Crystal, Symmetry, Case, Method, Remark, Result, expt.
CuIrTe2, Pnnm, (101)-oriented surface, r²SCAN+rVV10, -, γ_surf 0.70 J m⁻², -
LiLa4Ni, F-43m, "(111) surface, another cut, no spin", r²SCAN, -, γ_surf 0.79 J m⁻², -
AgZn2AlTeS3, Pmn21, -, HSE, -, calculated Eg (direct) 3.06 eV; calculated Eg (with SOC) 2.79 eV, -
FeWN2, P6_3/mmc, (10-14)-oriented surface, r²SCAN, perhaps lowered by a distortion, γ_surf 2.13 J m⁻², -
Mn3Ir7Si6, R-3m, -, r²SCAN, -, formation energy from the elements -0.49 eV/atom, -
Co3NiSi10, P-3m1, -, r²SCAN, -, volume per atom 13.4 Å³ per atom, -
NaBaHfSbO6, F-43m, (211) surface, r²SCAN, -, γ_surf 1.54 J m⁻², -
Ca3Mn2O5, R-3m, -, HSE, -, calculated band gap Eg 4.15 eV, -
SrNd2O4, Pnma, (100)-oriented surface, r²SCAN, -, γ_surf 1.00 J m⁻², -
Cu4NiGa3Te8, P-4, -, r²SCAN, -, volume per atom 26.6 Å³ per atom, -
Cu2ZnSiTe4, Pc, (010)-oriented surface, r²SCAN, -, γ_surf 0.25 J m⁻², -
Ir3Si4, Pnma, -, r²SCAN, -, volume per atom 14.6 Å³ per atom, -
Sc2ZrN2, P-3m1, -, r²SCAN+rVV10, -, D_calc 4.86 g/cc; energy relative to the most stable decomposition products 62 meV per atom; cohesive energy (E_coh) 6.54 eV/atom; N(EF) 0.30 per eV per atom, -
BeSiN2, P4_12_12, Ne interstitial (Ne_{i}), "the study of a defect (r²SCAN, against HSE06's band edges)", -, "defect formation energy for a midgap Fermi level, minimized over the allowed atomic chemical potentials 5.21 eV; interstitial formation energy at mid-gap (elemental reference) 5.21 eV", -
Ge2Si, P-42m, (001)-oriented surface, r²SCAN, -, ionization potential 5.06 eV, -
Ba2PdH4, P1, -, r²SCAN+rVV10, -, total magnetic moment per atom 0.00 Bohr magnetons per atom, -
Hf2N, Pnnm, -, r²SCAN, -, formation energy from the elements -1.35 eV/atom, -
Hf2GeB2, P6_3/mmc, (11-20)-oriented surface, r²SCAN, -, γ_surf 2.21 J m⁻², -
W7Ni8Pd9, Pmmm, -, r²SCAN, with spin-orbit coupling, energy relative to the most stable decomposition products 63 meV per atom, -
Ca2Th3Ge3C, P6_3/mcm, -, r²SCAN, -, volume per atom 24.4 Å³ per atom, -
Ti2ON, P6_3/mmc, -, r²SCAN, -, D_calc 5.37 g/cc; energy relative to the most stable decomposition products 50 meV per atom; cohesive energy (E_coh) 6.57 eV/atom; N(EF) 0.38 per eV per atom, -
Ba3B2Te6, R-3c, -, HSE, -, total magnetic moment per atom 0.00 Bohr magnetons per atom, -
CdIn2SnN4, I-42m, -, "the study of doping limits (r²SCAN, against HSE06's band edges)", -, "lowest Fermi level attainable by p-type doping, referenced to the VBM 2.08 eV; n-type doping limit below the conduction band minimum -1.82 eV", -
Tl4SeCl2, I-42d, -, r²SCAN+rVV10, -, volume per atom 30.1 Å³ per atom, -
ZrTaS4, Pmc2_1, -, rev-vdW-DF2, -, interlayer sliding barrier 1.16 meV Å⁻²; sliding energy barrier (higher value if there are two interlayer gaps) 1.16 meV Å⁻², -
ZrWO4, P21/c, -, SCAN, -, D_calc 8.05 g/cc; N(EF) 0.10 per eV per atom, -
OsSiS, Pmn21, -, DD-r²SCANH with spin-orbit coupling, -, energy by which the lowest direct gap exceeds the band gap with the DD-r2SCANH functional 0.26 eV, -
Li3Ta8Co8Ga3Sn5, R3m, "(21-31)-oriented surface, no spin", r²SCAN, may be polar, γ_surf 2.31 J m⁻², -
KSr4P2I3, R-3m, -, r²SCAN, -, formation energy from the elements -1.68 eV/atom, -
Ce2MnN3, Immm, (110) surface, r²SCAN+rVV10, -, WF 2.92 eV, -
HgTe, P3_221, -, G0W0 with spin-orbit coupling, -, calculated band gap Eg 0.94 eV, HgTe (F-43m): band gap 0.0 eV (300 K)
TiAl2Ge, I4/mmm, -, r²SCAN, -, volume per atom 15.5 Å³ per atom, -